At the HSE06 on r2SCAN geometries level, a Zn atom (bonded to 4 O and 1 H; to 4 O without the defect; 1.81 Å from the defect) at interstitial H (charge -1; as H on metal; nearest metals Zn at 1.7 Å, Zn at 1.8 Å, In at 3.1 Å, In at 3.4 Å and Zn at 3.7 Å) in amorphous InGaZnO4 of low density (5.24 g/cm³) (remark: such values missed their lab check; a learned potential made the glass; the structure isn't a minimum in HSE06; usually not the lowest form at this charge; includes a lasting rearrangement of the glass) shows a ⁶⁷Zn quadrupole coupling C_Q (eQV_zz/h) of -16.0 MHz. At the r²SCAN level, manganese at the hafnium position in baddeleyite-type hafnium(IV) oxide (in its lowest form at each charge) (remark: the supercell may bias an open shell's anisotropy; not checked against measurements) shows a change in formation energy per unit tensile biaxial strain in the (001) plane for charge state -2 with the Fermi level at the valence band maximum of -104 meV/% and a strain coefficient of the formation energy for uniaxial stress along [100], tension positive, charge state q = -2, E_F = VBM of -100 meV/%. At the HSE level, a defect pair of zirconium at the silicon position and an oxygen vacancy defect in α-quartz silicon(IV) oxide (space group P3221, trigonal) (charge -1, spin 1/2, about C1 symmetry, nucleus: Zr with 3 O at 1.98 to 2.01 Å, part of the defect and with the most spin) shows a Voronoi atomic spin population ρ of 0.640 electrons, a net s-electron spin within the atom's projector augmented-wave sphere of 0.045 electrons, a local p-channel spin population (PAW-sphere projection) of 0.005 electrons, a N_d↑ − N_d↓ in the atom's PAW sphere of 0.390 electrons and an atomic f spin population ρ_f (PAW sphere) of 0.001 electrons. At the GGA-PBEsol level, TiO2:La (rutile, 2 La_Ti + 1 V_O in 8 f.u.) (lowest arrangement found, (101) film clamped to the lattice of SnO2, space group P1, the ideal rutile cell's axes, single domain at 0 K and fixed strain) (remark: the same calculation in r2SCAN+rVV10 missed its lab check; the rutile cell is probably only metastable; the rutile cell is partly reconstructed; for one orientation of the dopants; undoped rutile TiO2 comes out much too soft) shows a static relative permittivity ε_r (lowest principal value) of 15.6, a middle eigenvalue of the static dielectric tensor of 24.4 and a largest principal static dielectric constant of 31.2. According to r2SCAN+rVV10, HfO2 (polar orthorhombic Pca2₁) doped with Mn on 3.12% of the cation sublattice and charge-balanced by vacancies on 1.56% of O sites (stress-free, one quasi-random Hf31MnO63 cell, single domain, axis 1 the long one and 3 along the polarization as counted from fluorite) (remark: not checked against measurements) has a piezo coefficient d33 of -1.8 pm/V, a piezo coefficient d31 of -2.3 pm/V, a piezo coefficient d32 of -2.1 pm/V, a piezo coefficient d15 of -2.3 pm/V, a piezo coefficient d24 of 6.6 pm/V and a thin-film piezoelectric coefficient d33,f along c, substrate-clamped of -3.17 pm/V. According to r2SCAN+rVV10, Co(acac)2/hydroxylated α-Al2O3(0001), bridging OH density 15.3 nm⁻² (coverage 0.73 per nm², intact) (remark: not checked against measurements) has a binding energy to the surface (negative if bound) of -1.82 eV. According to ωB97M-V//ωB97X-D3(BJ), the gas-phase dissociative electron attachment e⁻ + GaCl3(PH3) → GaCl2(PH3)⁻ (as loosely held pieces) + Cl (remark: not checked against measurements) has a minimum energy thermochemically required for the reaction at 0 K of 1.50 eV. At the DD-r2SCAN level, interstitial H in zinc-blende AlAs (space group F-43m) (in its lowest form at each charge) (remark: not checked against measurements) shows a relaxation volume (charge state +1, electron reservoir at the VBM) of 10.4 Å^3, a trace of the relaxation volume tensor for q = +1, E_F at the CBM of 7.5 Å^3, a change in formation energy per unit tensile biaxial strain in the (001) plane for charge state +1 with the Fermi level at the valence band maximum of -53 meV/%, a dE_f/dε for uniaxial stress ∥ [110] (ε > 0 in tension, q = +1, E_F = E_VBM, min. over orientations) of -37 meV/% and a formation energy change per unit tensile strain under [110] uniaxial stress, highest value over orientations, q = +1, E_F at the valence band maximum of -15 meV/%. At the HSE level, Re on Si's site in beta-Si3N4 (space group P63/m) (remark: a charge may not be stable; a further charge may be stable; the carriers may be the host's own) shows a lowest stable net charge of -5 e. According to scalar-relativistic LDA, the N–Na pair (neutral atoms, isolated) (lowest electronic state found, head-on collision, by centre-of-mass energy) (remark: not checked against measurements) has a closest-approach distance at 1000 eV of 0.2764 Å and a closest-approach distance at 3000 eV of 0.1522 Å. According to CCSD(T)//ωB97X-D3(BJ), the gas-phase dissociative ionization e⁻ + SH(OEt) → S(OEt)⁺ + H + 2 e⁻ (remark: not checked against measurements) has a minimum energy thermochemically required for the reaction at 0 K of 11.96 eV. At the RPBE on r2SCAN geometries level, substitutional Fe solute on the Nb site at a coherent (112) twin boundary in Nb (columbium) (space group Im-3m, cubic) (after sliding sideways from the ideal structure) (remark: not checked against measurements; this method finds another magnetic state) shows a ΔE_seg (site adjacent to the fault plane, nearest position, negative = segregation favored) of 0.057 eV. At the GGA-PBEsol level, the Σ7 (321)[-111] symmetric tilt grain boundary in bcc W (pulled along its normal at 0 K with the lateral lattice held, 60-site bicrystal 5.5 Å across at its narrowest with boundaries 13 Å apart, 450 eV cutoff, strain counted from the clean bicrystal's length, tension positive) shows a normal stress σ_n (ε = 0%) of -0.1 GPa, a normal stress σ_n (ε = 3%) of 12.0 GPa, a normal stress σ_n (ε = 6%) of 21.9 GPa, a normal stress σ_n (ε = 9%) of 29.3 GPa, a normal stress σ_n (ε = 10.5%) of 32.1 GPa and a normal stress σ_n (ε = 11.25%) of 33.1 GPa. According to r2SCAN-D4//PBE0-D3(BJ), the gas-phase reaction Sc(SiMe3)Cl2 → ScCl2 + SiMe3 (remark: not checked against measurements) has a bond strength as the dissociation enthalpy at T = 298 K of 199.8 kJ mol⁻¹. According to r2SCAN ΔSCF on r2SCAN+rVV10 geometries, a surface Ti atom (bonded to 5 N, and to S of the adsorbate; 0.1 Å below the adsorbate-free surface's top heavy atom) beside intact adsorbed PhSH on bare, unpassivated (100) TiN (coverage 0.86 per nm²) (remark: its lab check passed, but had no case like this; its calibration, in a metal, may not carry over) has a BE(Ti 2p3/2) relative to the Fermi edge with single-line experimental calibration of 454.79 eV. At the HSE06-D3(BJ)//r2SCAN+rVV10 level, the reaction Mg(OCH3)* + Cl* → Mg vacancy + MgCl(OCH3)(g) at a top Mg atom (originally bonded to 5 Cl) on (10-14) MgCl2 (1.56 nm² cell) (remark: not checked against measurements) shows a desorption energy (E_des) of the etch product of 4.05 eV. According to DD-RSH-CAM, tantalum at the yttrium position in YAG (yttrium aluminium garnet) (remark: spin-orbit coupling matters here, and is left out; less sure for a partly filled d or f shell; the host's gap may be too wide) has a charge-state transition level (+2/+1) referenced to the VBM of 4.51 eV, a charge-state transition level (+2/+1) under the CBM of 3.58 eV, a charge-state transition level (+1/0) referenced to the VBM of 6.06 eV and a charge-state transition level (+1/0) under the CBM of 2.03 eV. According to r2SCAN on HSE06 geometries, yttrium at the silicon position in 4H-carborundum (space group P63mc, hexagonal) (4H polytype, charge 0, spin 1/2, on the quasi-cubic site of Si, about Cs symmetry, nucleus: Y with 5 C at 2.20 to 2.91 Å, part of the defect, 2.23 Å from the atom with the most spin) has a Voronoi atomic spin population ρ of 0.086 electrons. At the r²SCAN level, Si3Ge (P-4m2) with In on 4.17% of the Si sites (1.5×10²¹ cm⁻³) (ordered alloy, periodic array of neutral dopants, site beside 2 Si and 2 Ge, at the undoped r2SCAN lattice, site symmetry mm2, no spin-orbit coupling) (remark: not checked against measurements; another form is close in energy, and other methods may prefer it) shows a number of free holes contributed by each dopant atom of 1. At the HSE level, C on Si's site next to a vacancy of Si in diamond cubic Si (space group Fd-3m) (charge -1, spin 1/2, about Cs symmetry, nucleus: Si with 3 Si at 2.37 to 2.49 Å, 3.66 Å from the atom with the most spin, mean of 2 alike) shows a Voronoi atomic spin population ρ of 0.026 electrons, a net s-electron spin within the atom's projector augmented-wave sphere of 0.003 electrons, a local p-channel spin population (PAW-sphere projection) of 0.003 electrons and a N_d↑ − N_d↓ in the atom's PAW sphere of 0.002 electrons. At the HSE06 on r2SCAN+rVV10 geometries level, a 5-layer stack of BN in Ab Ba Ab Ba Ab stacking (sites lettered from the bottom, anions in capitals) (remark: not checked against measurements) shows an electrostatic potential offset of layer 2 relative to layer 1 (averaged over each layer's atoms, layers labelled from the bottom) of 22.1 mV, an electrostatic potential offset of layer 3 relative to layer 2 (averaged over each layer's atoms, layers labelled from the bottom) of 0.6 mV, an electrostatic potential offset of layer 4 relative to layer 3 (averaged over each layer's atoms, layers labelled from the bottom) of -0.6 mV and an electrostatic potential offset of layer 5 relative to layer 4 (averaged over each layer's atoms, layers labelled from the bottom) of -22.1 mV. According to ωB97M-V/SMD//B3LYP-D4, the reaction of the silicon oxynitride model cluster Si(OSiH3)2(OH)-NHSiH3 with HF and H3O⁺ in water to break the Si–N bond (3 further explicit waters, etchant at 1 mol/L, its parts already together, associative path) (remark: this method missed its lab check; the change with temperature is unreliable; ωB97M-V's Si-N barriers are far below those from measured etch rates) has an activation free energy at 80 °C (largest rise from the reactants or any earlier minimum) of 38.4 kJ mol⁻¹ and a common logarithm of the transition-state theory (TST) rate per bond per second with 1 molar pre-associated etchant at 80 °C of 7.2. At the r2SCAN on r2SCAN+rVV10 geometries level, a surface Ru atom (bonded to 2 H and 9 Ru; 0.1 Å above the adsorbate-free surface's top heavy atom) beside intact adsorbed H2 on bare Ru(0001) (coverage 0.99 per nm²) (remark: partly dissociated, with a bond stretched by over 18%; at best metastable, as a reacted form is lower) shows a Bader charge on Ru in the ground state of -0.03 e and a Bader atomic charge q(Ru) in the core-hole final state, hole charge counted of -0.32 e. According to r2SCAN+rVV10, Mg and Ti co-doped wurtzite AlN (8.33% and 8.33% of cation sites, respectively) ((0001) film at -3% biaxial strain, one quasi-random Al40Mg4Ti4N48 cell, lowest unconstrained path found for polarization reversal in 48 formula units) has a transition-state volume per cation of 20.96 Å^3, a (c/a)_TS of 1.702 and a calculated band gap E_g (at the transition state) of 2.23 eV.